[DFT (r2SCAN)] PtGaSi2 (R-3m): mean atomic volume = 17.9 A^3/atom
[r2SCAN+rVV10] orthorhombic ZrMnP2S (Cmmm): E_f = -0.94 eV/atom
[r2SCAN+U] cubic YMo3O6 (Ia-3): largest atom-resolved magnetic moment = 1.73 μ_B, μ0M = 0.00 T, energy by which FM order is favored over the best competing order = -19 meV per magnetic atom
[DFT (r2SCAN)] Sc3HfH8 (R-3m), (10-17) surface: γ_surf = 1.28 J/m2
[r2SCAN+U] orthorhombic BeMn3O4 (Pmn21): ρ_calc = 4.36 g/cm3, energy above the convex hull of competing phases = 44 meV atom⁻¹
[r2SCAN+U] monoclinic NiF3 (C2/c): E(lowest non-altermagnetic order) − E(lowest altermagnetic order) = -434.4 meV per magnetic atom
[r2SCAN+rVV10] monoclinic LaAlSiS5 (P21/c): ρ_calc = 3.47 g/cm3, energy above the convex hull of competing phases = 31 meV atom⁻¹, atomisation energy per atom = 5.00 eV/atom
[DFT (r2SCAN)] trigonal V2Mo5N8 (P31m): modulus of rigidity = 233.1 GPa, Young's modulus E = 566 GPa